DFT results

Crystal & Symmetry & Functional & Mass density [g/cm^3] & Energy relative to competing phases [meV/atom] & E_coh [eV/atom] & Density of states at the Fermi energy [per eV per atom] \\
\hline
Y5AlTe4 & I4/m, tetragonal & r2SCAN & 5.58 & 12 & 4.68 & 0.37 \\